{"compound": "isolated H2 molecule on a perfect, unsupported 1H-MoS2 monolayer", "system": "dissociated, chemisorbed", "method": "r2SCAN+rVV10", "remark": "one such state, which may not be the lowest", "Bader charge of the molecule's atoms together [e]": -0.01, "distance between the closest pair of molecule H and sheet S atoms [angstrom]": 1.37, "maximal single-atom displacement in the host sheet [angstrom]": 0.36, "net spin magnetic moment μs [μB]": 0.00}